Calculated properties

Task: estimate the r2SCAN result for CsNaSb₂Zn₂ (P3̄m1, no. 164).
Answer: harmonic average of the effective mass of holes over crystal directions 0.138 m₀

Task: estimate the r2SCAN result for AsGa₆Sb₅ (Pmm2, no. 25) (remark: doubtful: the gap is so narrow that the bands may be inverted).
Answer: harmonic average of the effective mass of holes over crystal directions 0.056 m₀